Computed values

At the DFT (r2SCAN) level, a Ga atom (bonded to 5 O at 1.87 to 2.06 Å) in In-Ga-Zn oxide (amorphous, 1:4:1 metal atomic ratio) (defect-free, melt-quenched sample 5) (remark: such values missed their lab check; a learned potential made the glass) shows a ⁷¹Ga C_Q of 20.4 MHz and an EFG asymmetry parameter η of 0.45.